According to r²SCAN, In-Mg-Zn-O in the amorphous phase, cation composition In:Mg:Zn = 3:1:2 (remark: a learned potential made the glass; not checked against measurements; sensitive to soft modes) has an ionic part of the static dielectric constant of 9.5.